Calculated properties

With r²SCAN+rVV10, we obtain for the etch step (*O)Si(OH)3 + H2O(g) + H2O(g) → *OH + H2O(g) + Si(OH)4(g) (H2O breaking the last Si-O back bond, with a second H2O as the proton's relay; once the site has reacted with 2 H2O) on amorphous SiO2 with a surface OH concentration of 4.1 × 10¹⁴ cm⁻² (Si site with initial Si-O bond lengths of 1.61, 1.61, 1.63 and 1.65 Å, cleavage of the 1.63 Å bond, 1.45 nm² surface cell) (remark: one patch of a glass that a learned potential made; one site of one small amorphous model; the surface is metastable, as it has a lower form) a r(O–H) (newly formed bond, product) of 0.98 angstrom.